Calculated properties

| formula | case | theory | remark | result |
|---|---|---|---|---|
| clean RuAl(110) surface | Si atom (in ClSi; bonded to Cl, and to 2 Ru and Al of the surface) of reacted SiCl2 (split into ClSi (on Al and Ru) and Cl (on Al and Ru)), adsorbed at an areal density of 1.00/nm² | r²SCAN+rVV10 | other products may be lower | interatomic distance between bonded Si and Cl atoms 2.05 angstrom; min. Si-Ru bond length (to surface) 2.26 angstrom; largest Si(adsorbate)–Ru(surface) bond distance 2.27 angstrom; bond length between adsorbate Si and surface Al 2.69 angstrom; Δz above the uppermost heavy atom of the adsorbate-free surface 1.7 angstrom |
| bare Ru(0001) | Si atom (in ClSi; bonded to Cl, and to 3 Ru of the surface) of reacted Si2Cl6 (split into ClSi (on Ru), 3 × Cl (on Ru) and Cl2Si (on Ru)), coverage 0.99 per nm² | r²SCAN+rVV10 | other products may be lower | interatomic distance between bonded Si and Cl atoms 2.04 angstrom; min. Si-Ru bond length (to surface) 2.25 angstrom; largest Si(adsorbate)–Ru(surface) bond distance 2.45 angstrom; Δz above the uppermost heavy atom of the adsorbate-free surface 1.8 angstrom |
| Si(111) with a full monolayer of Cl, one bound to each top Si atom | surface Si atom (bonded to Cl and 3 Si; 2.1 Å below the surface's top heavy atom; one of 9 alike) | r²SCAN+rVV10 | - | interatomic distance between bonded Si and Cl atoms 2.06 angstrom; d(Si–Si) 2.35 angstrom |
| hydrogen-passivated Si0.5Ge0.5(100)-2×1 surface (one H on each dimer atom) | Si atom (in Cl2Si; bonded to 2 Cl, and to Si and Ge of the surface) of reacted SiCl2 (inserted into a surface Ge-Si bond), adsorbed at an areal density of 0.82/nm² | r²SCAN+rVV10 | one random arrangement of the alloy; other products may be lower | interatomic distance between bonded Si and Cl atoms 2.07 angstrom; d(Si–Si) to the surface 2.34 angstrom; bond length between adsorbate Si and surface Ge 2.37 angstrom; Δz above the uppermost heavy atom of the adsorbate-free surface 1.5 angstrom |
| bare Mo(110) surface | Si atom (in ClSi; bonded to Cl, and to 4 Mo of the surface; one of 2 alike) of reacted Si2Cl6 (split into 2 × ClSi (on Mo) and 4 × Cl (on Mo)), adsorbed at an areal density of 0.89/nm² | r²SCAN+rVV10 | other products may be lower | interatomic distance between bonded Si and Cl atoms 2.05 angstrom; min. Si-Mo bond length (to surface) 2.43 angstrom; largest Si(adsorbate)–Mo(surface) bond distance 2.79 angstrom; Δz above the uppermost heavy atom of the adsorbate-free surface 1.8 angstrom |